{"compound": "α-Ge₃N₄ (101̄0) deposited on hexagonal MoSe₂ (0001)", "method": "r2SCAN+rVV10", "W_sep [J/m2]": 0.560, "closest atomic contact across the interface [Å]": 2.54, "interface dipole [eV]": 1.12}